Computed values

CsCrV2O7 (P2/c, No. 13); r²SCAN+U; mean Bader basin volume (Cs): 31.6 Å³; mean Bader basin volume (Cr): 7.7 Å³; mean Bader basin volume (V): 6.6 Å³; mean Bader basin volume (O): 13.4 Å³
Ra4PbTe5 (I4/mmm, No. 139); r²SCAN+rVV10; mean Bader basin volume (Ra): 34.0 Å³; mean Bader basin volume (Pb): 32.8 Å³; mean Bader basin volume (Te): 55.4 Å³